BaAu2GaGe (I-4m2)
functional: PBEsol
lowest optical phonon at the zone centre (negative if imaginary): 57.22 cm⁻¹
resistivity from phonons at 300 K (in the basal plane): 19.12 μΩ cm
resistivity from phonons at 300 K (along c): 63.77 μΩ cm
electron-phonon coupling constant λ: 0.558
electrons' mean free path at 300 K: 6.360 nm